DFT results

| Crystal | Case | Functional | Remark | Charge state q of lowest formation energy for E<sub>F</sub> from VBM to CBM of bixbyite In<sub>2</sub>O<sub>3</sub> [e] |
|---|---|---|---|---|
| O vacancy decorated with 2 H atoms close to the a-Al<sub>2</sub>O<sub>3</sub>/bixbyite-In<sub>2</sub>O<sub>3</sub>(001) interface | 1.9 Å into the amorphous Al2O3 from interface 1 | r2SCAN meta-GGA | one site in one model; shallow levels aren't counted; the passivant doesn't stay bonded at the defect; includes a wider rearrangement of the stack | 4 |